sX-LDA gives the (11-20) ScRbGeBr6 surface (P312) (3.5 Å film) an electron affinity of 3.52 eV.
HSE06+D3 gives a nanosheet of ordered InSe0.5S0.5 (P63mc) (2 layers) an electron affinity of 4.24 eV.
PBEsol gives the (010) surface of Y2SSe2 (Immm) (5.6 Å film) an electron affinity of 4.06 eV.
PBEsol gives the (010) BaN3Cl surface (P21/m) (8.9 Å film) an electron affinity of 1.66 eV.
HSE06 gives a (10-10) film of RbVBr3 (about 13 Å thick, with Na for the outermost Rb) an electron affinity of 2.14 eV.
vdW-DF3-opt2 predicts that the (001) InP surface (P42/mnm) (18.7 Å film) has an electron affinity of 4.72 eV. As measured, InP (zincblende, F-43m) has an electron affinity of 4.37 eV.
HSE06 gives the (100) GaInBSb3 surface (Imm2) (8.3 Å film) (remark: doubtful) an electron affinity of 4.15 eV.
r2SCAN predicts that the (001) Sn2FeLiO6 surface (C2/c) (5.5 Å film) (remark: not the ground state) has an electron affinity of 4.94 eV.
SOGGA predicts that the (110) GaCdNO surface (Pca21) (8.9 Å film) has an electron affinity of 4.51 eV.
HSEsol gives the (11-20) ZnLi4N2 surface (R-3m) (3.6 Å film) an electron affinity of 1.89 eV.
HSE06 gives the (100) PbSbO2I surface (Cmcm) (8.6 Å film) an electron affinity of 4.17 eV.
r2SCAN predicts that the (100) CaKRbH4 surface (I4mm) (11.0 Å film) has an electron affinity of 0.60 eV.
PBEsol+D3(BJ) predicts that a nanosheet of Li2TeI6 (R-3) (1 layer) has an electron affinity of 4.22 eV.
HSE12s gives the (11-20) surface of KCaBiI6 (P312) (3.9 Å film) an electron affinity of 3.99 eV.
LDA predicts that the (100) ordered InP0.5As0.5 surface (Pmn21) (8.5 Å film) has an electron affinity of 4.21 eV.
HISS predicts that the (11-20) SnCdPb2Te4 surface (R3m) (8.9 Å film) has an electron affinity of 3.86 eV.
BEEF-vdW predicts that the (110) cubic HgF2 surface (9.8 Å film) has an electron affinity of 6.34 eV.
HISS gives Zn on the As site (ZnAs) (site 2 of 2) in a sheet of As2S2Se (1 in 8) an electron affinity of 5.46 eV.
HISS gives a nanosheet of CaSb2O4 (C2/m) (2 layers) an electron affinity of 1.79 eV.
LDA predicts that a (010) film of Ga2PAs (about 14 Å thick ({11-20} on the underlying hexagonal axes), with Sb for the outermost As) has an electron affinity of 4.41 eV.
r2SCAN predicts that the (110) surface of BaSrCrO4 (P21/m) (8.0 Å film) has an electron affinity of 1.26 eV.
r2SCAN predicts that the (11-20) ordered LiNbSe1.5S0.5 surface (P3m1) (8.6 Å film) has an electron affinity of 4.31 eV.
HSE06 predicts that the (001) surface of BiTeS (C2/m) (11.3 Å film) has an electron affinity of 3.68 eV.
HSE12 gives the (100) PtCs2F4Cl2 surface (I4/mmm) (7.0 Å film) an electron affinity of 3.81 eV.
HSE06 gives the (010) SnAu2SrSe4 surface (I222) (11.8 Å film) an electron affinity of 3.98 eV.
vdW-DF-cx predicts that a sheet of CdCl2 (R-3m) (2 layers) has an electron affinity of 4.27 eV.
N12-SX predicts that the (11-20) surface of YAlCO (P63mc) (3.4 Å film) has an electron affinity of 1.51 eV.
AM05 predicts that the (010) ZrCu2Na2S4 surface (C2/m) (3.7 Å film) has an electron affinity of 2.76 eV.
HSE06 gives a nanosheet of ZrS2 an electron affinity of 5.07 eV.
SCAN+rVV10 gives the (010) Sn2PbTe3 surface (Immm) (15.9 Å film) an electron affinity of 3.83 eV.
r2SCAN gives the (100) ordered CdS0.25Se0.5Te0.25 surface (I-42m) (12.2 Å film) (remark: doubtful: the cell's symmetry or starting geometry may have kept it from a lower structure) an electron affinity of 4.22 eV.
v2-sregTM predicts that a sheet of Hf2TiS5Se has an electron affinity of 5.51 eV.